Q: What does ωB97X-D3(BJ) give for the reactant complex of the gas-phase oxidative addition Rh(MeCp) + HCl → RhH(MeCp)Cl (triplet spin state)?
A: The S − ΣS(free reactants) at 298 K, 1 bar is -113.2 J/(mol K), the sum of Hirshfeld atomic charges Σq over the fragment from reactant 1 is -0.16 e and the summed atomic spin populations Σρ_spin of the reactant 1 fragment is 1.94.

Q: What does ωB97X-D3(BJ) give for the prereaction complex for the ligand exchange WO2Cl2(g) + Al(CH3)3(g) → WO2(CH3)Cl(g) + Al(CH3)2Cl(g) (singlet spin state)?
A: The S − ΣS(free reactants) at 298 K, 1 bar is -189.7 J/(mol K), the oxygen–aluminum interatomic distance for the additional bond joining the reactants is 1.91 angstrom, the Mayer bond order of the extra oxygen–aluminum bond connecting the two reactant fragments is 0.53 and the sum of Hirshfeld atomic charges Σq over the fragment from reactant 1 is 0.05 e.

Q: What does ωB97X-D3(BJ) give for the product complex of the gas-phase protolysis Pt(CH3)2(cod) + HCOOH → Pt(HCOO)(CH3)(cod) + CH4 (singlet; cod: 1,5-cyclooctadiene)?
A: The S − ΣS(free reactants) at 298 K, 1 bar is -136.3 J/(mol K) and the sum of Hirshfeld atomic charges Σq over the fragment from reactant 1 is 0.39 e.

Task: estimate the ωB97X-D3(BJ) result for the gas-phase encounter complex of MoO2Br2 and SiF(OSiH3)3 leading to MoO2BrF and SiBr(OSiH3)3 (singlet; second reactant: a molecular model of a fluoride; surface modeled: silica).
Answer: S − ΣS(free reactants) at 298 K, 1 bar -181.5 J/(mol K) and sum of Hirshfeld atomic charges Σq over the fragment from reactant 1 0.04 e

Task: estimate the ωB97X-D3(BJ) result for the pre-reaction complex of the gas-phase insertion WBr5 + SiH2 → W(SiH2Br)Br4 (total electron spin 1/2).
Answer: S − ΣS(free reactants) at 298 K, 1 bar -159.6 J/(mol K), tungsten–hydrogen interatomic distance for the additional bond joining the reactants 1.86 angstrom, Mayer bond order of the extra tungsten–hydrogen bond connecting the two reactant fragments 0.43, sum of Hirshfeld atomic charges Σq over the fragment from reactant 1 0.04 e and summed atomic spin populations Σρ_spin of the reactant 1 fragment 1.01

Task: estimate the ωB97X-D3(BJ) result for the product complex of the gas-phase ligand exchange RhCl(CO)2 + Al(N(CH3)2)3 → Rh(N(CH3)2)(CO)2 + Al(N(CH3)2)2Cl (singlet spin state).
Answer: S − ΣS(free reactants) at 298 K, 1 bar -215.4 J/(mol K), rhodium–nitrogen interatomic distance for the additional bond joining the reactants 2.13 angstrom, Mayer bond order of the extra rhodium–nitrogen bond connecting the two reactant fragments 0.39 and sum of Hirshfeld atomic charges Σq over the fragment from reactant 1 -0.05 e

Q: What does ωB97X-D3(BJ) give for the gas-phase encounter complex of CH3C(O)OH and Si(OCH3)(OSiH3)3 leading to Si(OH)(OSiH3)3 and CH3OC(CH3)O (singlet; second reactant: a molecular model of a methoxy group; surface modeled: silica)?
A: The S − ΣS(free reactants) at 298 K, 1 bar is -192.9 J/(mol K) and the sum of Hirshfeld atomic charges Σq over the fragment from reactant 1 is 0.03 e.

Task: estimate the ωB97X-D3(BJ) result for the reactant complex of the gas-phase abstraction Ru(dmbd)(CO)3 + CH3 → Ru(CH3C(CH2)C(CH2)CH2)(CO)3 + CH4 (doublet; dmbd: 2,3-dimethylbutadiene).
Answer: S − ΣS(free reactants) at 298 K, 1 bar -103.5 J/(mol K), sum of Hirshfeld atomic charges Σq over the fragment from reactant 1 -0.01 e and summed atomic spin populations Σρ_spin of the reactant 1 fragment 0.04

Task: estimate the ωB97X-D3(BJ) result for the reactant complex of the gas-phase protolysis ScCl3 + HCOOH → Sc(HCOO)Cl2 + HCl (singlet).
Answer: S − ΣS(free reactants) at 298 K, 1 bar -158.1 J/(mol K) and sum of Hirshfeld atomic charges Σq over the fragment from reactant 1 -0.22 e

Task: estimate the ωB97X-D3(BJ) result for the post-abstraction complex for IrF6 + SiH3 → IrF5 + SiH3F (gas phase) (triplet spin state).
Answer: S − ΣS(free reactants) at 298 K, 1 bar -127.0 J/(mol K), sum of Hirshfeld atomic charges Σq over the fragment from reactant 1 -0.30 e and summed atomic spin populations Σρ_spin of the reactant 1 fragment 2.00

Q: What does ωB97X-D3(BJ) give for the reactant complex (RC) for the abstraction ScCl3(g) + H(g) → ScCl2(g) + HCl(g) (total electron spin 1/2)?
A: The S − ΣS(free reactants) at 298 K, 1 bar is -82.9 J/(mol K), the scandium–hydrogen interatomic distance for the additional bond joining the reactants is 2.01 angstrom, the Mayer bond order of the extra scandium–hydrogen bond connecting the two reactant fragments is 0.45, the sum of Hirshfeld atomic charges Σq over the fragment from reactant 1 is -0.03 e and the summed atomic spin populations Σρ_spin of the reactant 1 fragment is 0.57.

Q: What does ωB97X-D3(BJ) give for the reactant complex of the gas-phase ligand exchange ZnCl2 + SiH3N(CH3)2 → Zn(N(CH3)2)Cl + SiH3Cl (singlet)?
A: The S − ΣS(free reactants) at 298 K, 1 bar is -157.9 J/(mol K) and the sum of Hirshfeld atomic charges Σq over the fragment from reactant 1 is -0.20 e.

Q: What does ωB97X-D3(BJ) give for the reactant complex of the gas-phase reaction Hf(CH3O)3Cp + cyclo[OSiH2OSiH2] → Hf(OSiH2OSiH2OCH3)(CH3O)2Cp (singlet; second reactant: a molecular model of a siloxane ring of two Si; surface modeled: silica)?
A: The S − ΣS(free reactants) at 298 K, 1 bar is -198.7 J/(mol K), the hafnium–silicon interatomic distance for the additional bond joining the reactants is 3.08 angstrom, the Mayer bond order of the extra hafnium–silicon bond connecting the two reactant fragments is 0.16, the hafnium–hydrogen interatomic distance for the additional bond joining the reactants is 2.17 angstrom, the Mayer bond order of the extra hafnium–hydrogen bond connecting the two reactant fragments is 0.22 and the sum of Hirshfeld atomic charges Σq over the fragment from reactant 1 is 0.25 e.

Q: What does ωB97X-D3(BJ) give for an intermediate in the gas-phase ligand-exchange reaction Rh(CH2CHCH2)3 + Al(C2H5)3 → Rh(CH2CHCH2)2(C2H5) + Al(CH2CHCH2)(C2H5)2 (singlet, both breaking and forming bonds present)?
A: The S − ΣS(free reactants) at 298 K, 1 bar is -221.0 J/(mol K), the rhodium–aluminum interatomic distance for the additional bond joining the reactants is 2.49 angstrom, the Mayer bond order of the extra rhodium–aluminum bond connecting the two reactant fragments is 0.33, the hydrogen–aluminum interatomic distance for the additional bond joining the reactants is 2.17 angstrom, the Mayer bond order of the extra hydrogen–aluminum bond connecting the two reactant fragments is 0.12 and the sum of Hirshfeld atomic charges Σq over the fragment from reactant 1 is 0.15 e.

Task: estimate the ωB97X-D3(BJ) result for an intermediate in the gas-phase ligand-exchange reaction YCl3 + Al(CH3)3 → Y(CH3)Cl2 + Al(CH3)2Cl (singlet, both breaking and forming bonds present).
Answer: S − ΣS(free reactants) at 298 K, 1 bar -173.9 J/(mol K) and sum of Hirshfeld atomic charges Σq over the fragment from reactant 1 -0.03 e

Q: What does ωB97X-D3(BJ) give for the prereaction complex for the ligand exchange ScCl3(g) + SiH2I2(g) → ScCl2I(g) + SiH2ClI(g) (singlet spin state)?
A: The S − ΣS(free reactants) at 298 K, 1 bar is -154.5 J/(mol K) and the sum of Hirshfeld atomic charges Σq over the fragment from reactant 1 is -0.32 e.